First-principles data

Within DFT-LDA, a Hf_Ta center (site 1 of 2) in ordered TaW₀.₅Mo₀.₅C₂ (space group No. 156) (1 of 8 replaced) (remark: doubtful: it includes the strain energy of another functional's geometry) is found to have a substitution energy E_sub of 0.48 eV.

Within GGA-PBEsol, a Va_Ba⁰ center in ReSrBa₂O₆ (space group No. 12) (30-atom host supercell) is found to have a DOS near EF (about ±0.4 eV) of 0.359 states/eV per atom.

Within vdW-DF3-opt1, a Bi_Ta center (7-fold site) in Ta₃B₄ (space group No. 71) (1 of 15 replaced) (remark: doubtful: it includes the strain energy of another functional's geometry) is found to have a substitution energy E_sub of 7.41 eV.

The (101) surface of CaPd4In2 (space group I4/mcm) (11.6 Å film) was studied in HSE06 hybrid DFT, where its calculated energy band gap equals 0.00 eV.

Al₄Ru₆WTi (space group No. 47) was studied in BEEF-vdW (remark: doubtful: it includes the strain energy of another functional's geometry), where its E_f equals -0.63 eV atom⁻¹.

Ni₄CaSb₂ (space group No. 140) was studied in DFT-LDA, where its DOS near EF (about ±0.4 eV) equals 0.641 states/eV per atom.

Within HSE06 hybrid DFT, Ag₃Co₄Ir (space group No. 156) is found to have a DOS near EF (about ±0.2 eV) of 0.260 states/eV per atom, a spin polarization around the Fermi energy of -0.13 % and a highest spin magnetic moment among all atomic sites of 2.254 μB.

Within r2SCAN+D3(BJ), a Va_In⁰ center in In₂STe₂ (space group No. 43) (30-atom host supercell) is found to have a total spin moment per cell of 1 μB and a highest spin magnetic moment among all atomic sites of 0.319 μB.